Calculations on Mg2 Nb1 O6 Sc1 (space group C2/m) with r²SCAN+D3(BJ) (remark: doubtful: it includes the strain energy of another functional's geometry) yield an energy of formation of -3.12 eV per atom.